First-principles data

According to r²SCAN molecular dynamics, one impact of a neutral 25 eV Ar atom on GaN(0001) carrying 3 Cl per 4 outermost Ga (incident along the normal, aimed at a point 0.1 Å from the highest Ga atom, on a line that passes 1.78 Å from Cl 1.8 Å above the top and 1.85 Å from Cl 1.8 Å above the top, slab at 0 K, depths below the host's highest atom, negative above it) (remark: the total energy wasn't well conserved; one trajectory, not a mean) has a potential energy change at 1.2 fs of -0.02 eV, a potential energy change at 7.1 fs of 0.09 eV, a potential energy change at 13 fs of 0.93 eV, a potential energy change at 19.2 fs of 4.01 eV, a potential energy change at 26.1 fs of 8.14 eV and a potential energy change at 34.1 fs of 7.79 eV.

According to r²SCAN+rVV10, the reaction ZrH4* → Zr vacancy + ZrH4(g) at a top Zr atom (originally bonded to 6 F) on a-ZrF4 (1.39 nm² cell) (remark: not checked against measurements; one site of one small amorphous model) has a desorption energy of the etching product of 4.40 eV.

According to RPBE//rev-vdW-DF2, WOF4 adsorbed on (112)-oriented, Si-terminated tetragonal WSi2 after prior adsorption of 12.1 O atoms/nm² (1.24 nm² cell) (remark: the same calculation in rev-vdW-DF2 missed its lab check on clean surfaces; the surface itself rearranges; an adsorbed state may be short-lived; it may split as it lands; may include a further rebuilding of the surface) has an adsorbate binding energy (negative = attractive) of 0.63 eV and an adsorption energy penalty vs. the clean surface (positive = weaker binding) of 0.64 eV.

At the HSE level, a boron-site vacancy next to an oxygen substitutional on nitrogen in h-BN (at the measured lattice, charge -1, C2v symmetry) shows a mean separation of the defect's oxygen atom from 2 neighbouring boron atoms of 1.366 Å.

According to r²SCAN+rVV10//rev-vdW-DF2, the reaction Ir(cod)(Cp)* → Ir(cod)* + (Cp)* on Ir(111) precovered with 1.2 (Cp) per nm² (1.61 nm² cell, cod: 1,5-cyclooctadiene) (remark: the same calculation in rev-vdW-DF2 missed its lab check on clean surfaces' barriers; any barrier to entering the layer is left out; DFT didn't follow the whole path) has an energy of the activated complex relative to the reactant in the gas phase of -0.17 eV.

According to HSE, a lithium substitutional on aluminum in cubic ordered AlSb0.75As0.25 (space group P-43m, No. 215) (an ordered alloy) (remark: spin-orbit coupling matters here, and is left out) has an E(2-/1-) - E_VBM of 0.49 eV and an E_CBM - E(2-/1-) of 0.94 eV.

At the r²SCAN level, S migration by the interstitial mechanism in theta-Al2O3 (space group C2/m) (path: the lowest for long-range travel along one line, charge 0) (remark: it may have changed its form; not checked against measurements) shows a migration energy at -2% biaxial strain in the (001) plane of 0.052 eV.

At the rev-vdW-DF2 level, the band of the O-H stretch of weakly hydrogen-bonded OH bonded to Si (one mode per cell) at the reacting site after the step O-H* + SiMe3(NEt2) → O-SiMe2(NEt2)* + CH4 on hydroxylated (101) face of α-cristobalite SiO2 with 4.9 OH nm⁻² present as single silanols (1.6 nm² cell) (remark: not checked against measurements; the product may have lower forms) shows an IIR per cell (E ⊥ surface) of 5.4 km/mol.

At the GGA-PBEsol level, the band of the C-H stretch of CH bonded to two C, Pt and Ru (4 modes per cell) at the reacting site after the step Pt(MeCp)Me3 → C9H15Pt* + H* (Pt(MeCp)Me3 dissociates at a C-H bond of the ring's methyl) on bare Ru(0001) (1.0 nm² cell) (remark: such values missed their lab check in r2SCAN+rVV10; the product may have lower forms) shows an intensity-weighted average harmonic wavenumber of 3096 cm^-1.

At the HSE level, a gold substitutional on zinc in wurtzite OZn (space group P63mc, No. 186) (charge +1, Au relaxed off the site) shows an on-site force constant of Au along the softest direction of 6.8 eV/Å², an on-site IFC of Au (intermediate axis) of 10.3 eV/Å² and a largest eigenvalue of the on-site force-constant matrix of Au of 34.9 eV/Å².

At the r²SCAN level, Zn2SnO4 (P4122) containing 7.7×10²⁰ cm⁻³ substitutional Mo on Sn sites (6.25% site fraction) (periodic array of neutral dopants, at the undoped r2SCAN lattice, no spin-orbit coupling) (remark: not checked against measurements) shows a theoretical mean energy of the in-gap dopant band (majority spin, VBM = 0) of 1.77 eV, a theoretical E_bottom(in-gap impurity band, majority spin) − EV of 1.68 eV, a theoretical height of the majority-spin in-gap dopant band top above the VB edge of 1.86 eV, a fractional occupancy f of the majority-spin impurity band within the gap of 100 %, an in-gap IB weight on Mo (majority spin, ↑) of 73 % and a percentage of the dopant-induced majority-spin band in the gap residing on the atoms next to molybdenum of 16 %.

According to r²SCAN, an O atom (bonded to 2 In and 2 Ga; 2.83 Å from the defect) at an O vacancy (charge 0; the missing O was bonded to 1 In and 2 Ga; nearest metals In at 1.4 Å, Ga at 1.5 Å, Ga at 2.5 Å, In at 3.4 Å and Ga at 3.6 Å) in amorphous In-Ga oxide (In:Ga = 1:5) (remark: such values missed their lab check; a learned potential made the glass) has a nuclear quadrupole coupling constant C_Q of ¹⁷O of 2.42 MHz and an EFG asymmetry parameter η of 0.78.